First-principles data

crystal & symmetry & functional & calculated energy band gap [eV] \\
\hline
ZrSi$_{2}$O$_{6}$ & C2/c, No. 15 & DD-RSH-CAM with spin-orbit coupling & 9.17 \\
CdInAsS & R3m & hybrid DFT (HSE06) & 0.87 \\
CaSbO$_{2}$I & Cmcm, No. 63 & hybrid DFT (HSE06) & 3.54 \\
Al9Si2O16(BO3) & Cm & hybrid DFT (HSE06) & 6.80 \\